{"formula": "Pmn21 Ag3PS4(110) on R-3m RbYS2(10-11)", "xc": "r2SCAN+rVV10 with HSE06 band edges", "valence band discontinuity ΔEv (positive if higher in Ag₃PS₄) [eV]": 0.763, "conduction band discontinuity ΔEc (positive if higher in Ag₃PS₄) [eV]": -0.162}
{"formula": "Immm Rb2PtS2(011) on F-43m AlP(110)", "xc": "r2SCAN+rVV10 with HSE06 band edges", "valence band discontinuity ΔEv (positive if higher in Rb₂PtS₂) [eV]": 1.48, "conduction band discontinuity ΔEc (positive if higher in Rb₂PtS₂) [eV]": 1.62}
{"formula": "RbLuS₂ (101̄1)/hexagonal MoTe₂ (0001) interface, fit 2", "xc": "r2SCAN+rVV10 with HSE06 band edges", "valence band discontinuity ΔEv (positive if higher in RbLuS₂) [eV]": -0.411, "conduction band discontinuity ΔEc (positive if higher in RbLuS₂) [eV]": 1.61}
{"formula": "GaSb (110)/MgH₂ (110) interface, fit 2", "xc": "r2SCAN+rVV10 with HSE06 band edges", "valence band discontinuity ΔEv (positive if higher in GaSb) [eV]": 3.34, "conduction band discontinuity ΔEc (positive if higher in GaSb) [eV]": -0.921}
{"formula": "InGaAs₂ (100) [zincblende (110)]/rhombohedral BaTiO₃ (112̄0) interface", "xc": "r2SCAN+rVV10 with HSE06 band edges", "valence band discontinuity ΔEv (positive if higher in InGaAs₂) [eV]": 3.45, "conduction band discontinuity ΔEc (positive if higher in InGaAs₂) [eV]": 0.339}
{"formula": "Cu₂ZnGeS₄ (001)/monoclinic BiVO₄ (010) interface", "xc": "r2SCAN+rVV10 with HSE06 band edges", "valence band discontinuity ΔEv (positive if higher in Cu₂ZnGeS₄) [eV]": 2.09, "conduction band discontinuity ΔEc (positive if higher in Cu₂ZnGeS₄) [eV]": 0.610}
{"formula": "BaMg₂As₂ (0001)/CaF₂ (111) interface, fit 2", "xc": "r2SCAN+rVV10 with HSE06 band edges", "valence band discontinuity ΔEv (positive if higher in BaMg₂As₂) [eV]": 6.28, "conduction band discontinuity ΔEc (positive if higher in BaMg₂As₂) [eV]": -1.64}
{"formula": "SnTe (100)/BaSnO₃ (100) interface", "xc": "r2SCAN+rVV10 with HSE06 band edges", "valence band discontinuity ΔEv (positive if higher in SnTe) [eV]": 3.37, "conduction band discontinuity ΔEc (positive if higher in SnTe) [eV]": 1.04}
{"formula": "tetragonal GeO₂ (110)/Ga₄GeO₈ (001) interface", "xc": "r2SCAN+rVV10 with HSE06 band edges", "valence band discontinuity ΔEv (positive if higher in GeO₂) [eV]": 0.459, "conduction band discontinuity ΔEc (positive if higher in GeO₂) [eV]": -0.0391}
{"formula": "Ibam SiSe2(010) on P-3m1 HfS2(0001)", "xc": "r2SCAN+rVV10 with HSE06 band edges", "valence band discontinuity ΔEv (positive if higher in SiSe₂) [eV]": 0.425, "conduction band discontinuity ΔEc (positive if higher in SiSe₂) [eV]": 1.24}
{"formula": "ZnSnAs₂ (110)/hexagonal MoS₂ (0001) interface", "xc": "r2SCAN+rVV10 with HSE06 band edges", "valence band discontinuity ΔEv (positive if higher in ZnSnAs₂) [eV]": 0.495, "conduction band discontinuity ΔEc (positive if higher in ZnSnAs₂) [eV]": -0.308}
{"formula": "Li₂O (111)/AlNbO₄ (001) interface", "xc": "r2SCAN+rVV10 with HSE06 band edges", "valence band discontinuity ΔEv (positive if higher in Li₂O) [eV]": 1.63, "conduction band discontinuity ΔEc (positive if higher in Li₂O) [eV]": 3.18}
{"formula": "Bi₂MoO₆ (100)/Si (100) interface", "xc": "r2SCAN+rVV10 with HSE06 band edges", "valence band discontinuity ΔEv (positive if higher in Bi₂MoO₆) [eV]": -2.01, "conduction band discontinuity ΔEc (positive if higher in Bi₂MoO₆) [eV]": -0.0840}
{"formula": "CsBr (110)/hexagonal MoTe₂ (0001) interface, fit 2", "xc": "r2SCAN+rVV10 with HSE06 band edges", "valence band discontinuity ΔEv (positive if higher in CsBr) [eV]": -1.37, "conduction band discontinuity ΔEc (positive if higher in CsBr) [eV]": 2.99}
{"formula": "Pca21 ZrO2(110) on P-3m1 Ba3MgNb2O9(11-20)", "xc": "r2SCAN+rVV10 with HSE06 band edges", "valence band discontinuity ΔEv (positive if higher in ZrO₂) [eV]": 0.179, "conduction band discontinuity ΔEc (positive if higher in ZrO₂) [eV]": 1.42}
{"formula": "GeSe (100)/RbHoS₂ (112̄0) interface", "xc": "r2SCAN+rVV10 with HSE06 band edges", "remark": "4f levels left out", "valence band discontinuity ΔEv (positive if higher in GeSe) [eV]": 1.40, "conduction band discontinuity ΔEc (positive if higher in GeSe) [eV]": -0.425}
{"formula": "Ba₃TiS₅ (001)/Si (100) interface", "xc": "r2SCAN+rVV10 with HSE06 band edges", "valence band discontinuity ΔEv (positive if higher in Ba₃TiS₅) [eV]": -0.379, "conduction band discontinuity ΔEc (positive if higher in Ba₃TiS₅) [eV]": 0.709}
{"formula": "I-42d CuGaS2(110) on C2221 BaNb2O6(010)", "xc": "r2SCAN+rVV10 with HSE06 band edges", "valence band discontinuity ΔEv (positive if higher in CuGaS₂) [eV]": 3.43, "conduction band discontinuity ΔEc (positive if higher in CuGaS₂) [eV]": 1.27}
{"formula": "BaSnO₃ (100)/Ba₃In₂O₆ (001) interface", "xc": "r2SCAN+rVV10 with HSE06 band edges", "valence band discontinuity ΔEv (positive if higher in BaSnO₃) [eV]": -0.826, "conduction band discontinuity ΔEc (positive if higher in BaSnO₃) [eV]": -0.358}
{"formula": "SnWO₄ (010)/Si (110) interface", "xc": "r2SCAN+rVV10 with HSE06 band edges", "valence band discontinuity ΔEv (positive if higher in SnWO₄) [eV]": -0.274, "conduction band discontinuity ΔEc (positive if higher in SnWO₄) [eV]": 0.388}
{"formula": "MgBe₂N₂ (0001)/CuInSe₂ (103) interface", "xc": "r2SCAN+rVV10 with HSE06 band edges", "valence band discontinuity ΔEv (positive if higher in MgBe₂N₂) [eV]": -0.254, "conduction band discontinuity ΔEc (positive if higher in MgBe₂N₂) [eV]": 4.43}
{"formula": "R-3m AgInO2(01-12) on P63/mmc BN(0001)", "xc": "r2SCAN+rVV10 with HSE06 band edges", "valence band discontinuity ΔEv (positive if higher in AgInO₂) [eV]": 0.273, "conduction band discontinuity ΔEc (positive if higher in AgInO₂) [eV]": -3.63}
{"formula": "Sc₂O₃ (110)/tetragonal HfO₂ (100) interface", "xc": "r2SCAN+rVV10 with HSE06 band edges", "valence band discontinuity ΔEv (positive if higher in Sc₂O₃) [eV]": -0.159, "conduction band discontinuity ΔEc (positive if higher in Sc₂O₃) [eV]": -0.778}
{"formula": "CuBr (100)/SrMg₂Bi₂ (0001) interface", "xc": "r2SCAN+rVV10 with HSE06 band edges", "valence band discontinuity ΔEv (positive if higher in CuBr) [eV]": -1.39, "conduction band discontinuity ΔEc (positive if higher in CuBr) [eV]": 0.232}